According to ωB97X-D3(BJ), gaseous Si(allyl)F3 (name: (allyl)trifluorosilane) has a vibrational zero-point energy of 2.197 eV. According to ωB97X-D3(BJ), gaseous BMe(AsH3)⁺ (doublet, cation of: (arsine)(methyl)boron) has a vibrational zero-point energy of 1.724 eV. According to ωB97X-D3(BJ), gaseous CH2C≡CH (name: propargyl radical) has a vibrational zero-point energy of 1.130 eV, a lowest harmonic vibrational frequency of 362 cm-1 and an ω_max (harmonic) of 3471 cm-1. At the ωB97X-D3(BJ) level, gaseous Mo(NCMe)⁺ (sextet, rearranged, cation of: (acetonitrile)molybdenum) shows a vibrational zero-point energy of 1.277 eV, a lowest harmonic vibrational frequency of 115 cm-1 and an ω_max (harmonic) of 3175 cm-1. According to ωB97X-D3(BJ), gaseous RhMe3 (name: trimethylrhodium) has a vibrational zero-point energy of 2.943 eV. According to ωB97X-D3(BJ), gaseous WO2(OEt)2 (name: diethoxodioxotungsten) has a vibrational zero-point energy of 4.037 eV. According to ωB97X-D3(BJ), gaseous Mo(CO)5(N2)⁻ (doublet, in loosely held pieces, anion of: pentacarbonyl(dinitrogen)molybdenum) has a vibrational zero-point energy of 1.267 eV. According to ωB97X-D3(BJ), gaseous ZnMe(OiPr)⁺ (doublet, cation of: isopropoxo(methyl)zinc) has a vibrational zero-point energy of 3.592 eV. According to ωB97X-D3(BJ), gaseous tBuNH2⁺ (doublet, cation of: tert-butylamine) has a vibrational zero-point energy of 4.014 eV. At the ωB97X-D3(BJ) level, gaseous ReOF4 (name: tetrafluorooxorhenium) shows a vibrational zero-point energy of 0.356 eV, a lowest harmonic vibrational frequency of 92 cm-1 and an ω_max (harmonic) of 1161 cm-1. At the ωB97X-D3(BJ) level, gaseous Co(CO)3(NO)⁺ (doublet, cation of: tricarbonyl(nitrosyl)cobalt) shows a vibrational zero-point energy of 0.825 eV. At the ωB97X-D3(BJ) level, gaseous ReO3 (name: rhenium trioxide) shows a vibrational zero-point energy of 0.247 eV. At the ωB97X-D3(BJ) level, gaseous LaFCl2⁻ (doublet, anion of: dichlorofluorolanthanum) shows a vibrational zero-point energy of 0.079 eV. At the ωB97X-D3(BJ) level, gaseous ZnCl2(C2H4)⁺ (doublet, in loosely held pieces, cation of: dichloro(ethylene)zinc) (remark: DFT may falsely share the charge between the ion's pieces) shows a vibrational zero-point energy of 1.496 eV. At the ωB97X-D3(BJ) level, gaseous WH2Cl3⁺ (singlet, cation of: trichlorodihydridotungsten) shows a vibrational zero-point energy of 0.549 eV, a lowest harmonic vibrational frequency of 47 cm-1 and an ω_max (harmonic) of 2185 cm-1. According to ωB97X-D3(BJ), gaseous Ir(OH)⁻ (quartet, anion of: hydroxoiridium) (remark: a ground state's spin is unsure) has a vibrational zero-point energy of 0.309 eV.